At the r²SCAN on HSE06 geometries level, Pt at an interstitial site (Pt_i) in 4H-silicon carbide in #186 (4H polytype, charge +1, spin 1/2, about C1 symmetry, nucleus: C with 4 Si at 1.85 to 1.91 Å, 2.68 Å from the atom with the most spin) (remark: in a test radical the isotropic part was over 25% off the all-electron value) shows an isotropic ¹³C hyperfine coupling constant of 13.5 MHz and a b(¹³C) (where A∥ = a + 2b) of 2.20 MHz.
At the HSE level, the complex formed by substitutional Si and substitutional B (SiC–BC) in carbon in #227 (charge 0, spin 1/2, about C3v symmetry, nucleus: C with 3 C at 1.53 to 1.55 Å and 1 B at 1.54 Å, 1.54 Å from the atom with the most spin, mean of 3 alike) shows an isotropic ¹³C hyperfine coupling constant of 0.99 MHz, a b(¹³C) (where A∥ = a + 2b) of 5.40 MHz, a net spin within the atom's Voronoi cell of 0.036 electrons, a s-projected spin magnetization within the atom's PAW sphere of 0.001 electrons and a p-orbital spin population in the atom's PAW sphere of 0.020 electrons.